| formula | functional | VBM of the film relative to the substrate [eV] | CBM of the film relative to the substrate [eV] |
|---|---|---|---|
| AlAs(110) (F$\bar{4}$3m) with a BaMgF$_{4}$(010) (Cmc2$_{1}$) overlayer | r2SCAN+rVV10 with HSE06 band edges | -6.36 | 1.13 |
| BaTiO$_{3}$(210) (P4mm) with a KYS$_{2}$(10$\bar{1}$4) (R$\bar{3}$m) overlayer, fit 4 | r2SCAN+rVV10 with HSE06 band edges | 1.44 | 1.41 |
| InGaP$_{2}$(100) (P$\bar{4}$m2) [zincblende (110)] with a TiPtGe(100) (F$\bar{4}$3m) overlayer | r2SCAN+rVV10 with HSE06 band edges | 0.411 | 0.135 |
| Immm Rb2PtS2(011) on P63/mmc MoS2(0001) | r2SCAN+rVV10 with HSE06 band edges | 0.542 | 1.51 |